DFT results

[DFT-HSE06] Cs2Ag2SeS (P21/m): calculated bandgap energy = 2.96 eV
[DFT-HSE06] Sr3MnSn2O9 (P-3m1): calculated bandgap energy = 2.58 eV
[DFT-r2SCAN] Ce3Ag4Ge4 (Immm): calculated bandgap energy = 0.00 eV
[DFT-HSE06] LaMgFe2O6 (P1): calculated bandgap energy = 0.68 eV
[r2SCAN+U] Sr2VMoO6 (Cmme): calculated bandgap energy = 0.35 eV
[DFT-HSE06] Cs2UTeI5 (I4mm): calculated bandgap energy = 1.21 eV
[DFT-r2SCAN] Na2UO3(IO3)4 (C2): calculated bandgap energy = 2.53 eV
[DFT-HSE06] ordered Mg0.5Hg0.5S (Pmc21): calculated bandgap energy = 2.19 eV
[DFT-HSE06] CaSnGe (Cmcm): calculated bandgap energy = 0.00 eV
[DFT-r2SCAN] Ca6Rh2In (Immm): calculated bandgap energy = 0.00 eV
[DFT-r2SCAN] V5Mo2Cr (Pbam): calculated bandgap energy = 0.00 eV
[DFT-HSE06] K2Zn3SiAs4 (C222): calculated bandgap energy = 0.97 eV
[DFT-HSE06] C10H22MgO2 (C2/c): calculated bandgap energy = 4.57 eV
[DFT-r2SCAN] AgHgPO4 (Fdd2): calculated bandgap energy = 0.76 eV
[DFT-HSE06] PrHBr2 (R3m) (remark: 4f levels left out): calculated bandgap energy = 4.62 eV
[DFT-r2SCAN] Mg3Au7 (C2/m): calculated bandgap energy = 0.00 eV
[r2SCAN+rVV10] K2NaCdCl5 (Cmc21): calculated bandgap energy = 4.24 eV
[r2SCAN+U] Cu2(OH)3Cl (P21/c): calculated bandgap energy = 2.08 eV
[DFT-r2SCAN] ZnRhF6 (P-31c): calculated bandgap energy = 0.42 eV
[DFT-r2SCAN] ScPt5 (P-62m): calculated bandgap energy = 0.00 eV
[DFT-HSE06] WAs2O8 (C2/m): calculated bandgap energy = 4.13 eV
[DFT-HSE06] CuU3O10 (P-1): calculated bandgap energy = 3.23 eV
[DFT-HSE06] UPu2S6 (Immm): calculated bandgap energy = 0.43 eV
[DFT-HSE06] Sr2PbI6 (C2/m): calculated bandgap energy = 3.62 eV
[DFT-HSE06] CaGdO2 (R-3m): calculated bandgap energy = 0.00 eV
[DFT-r2SCAN] CsBe2P3O10 (C2/c): calculated bandgap energy = 6.49 eV
[DFT-HSE06] Sc2Ir2O7 (Fd-3m): calculated bandgap energy = 0.55 eV
[DFT-r2SCAN] CaLa3Si8 (P-4m2): calculated bandgap energy = 0.00 eV
[DFT-HSE06] SrZrNi2As2 (P63/mmc): calculated bandgap energy = 0.00 eV
[DFT-HSE06] CmZnPO (R-3m): calculated bandgap energy = 1.85 eV
[DFT-HSE06] Ba2SrIn2O6 (I4/mmm): calculated bandgap energy = 2.20 eV
[DFT-HSE06] Na2Sc2USe6 (C2/m): calculated bandgap energy = 2.30 eV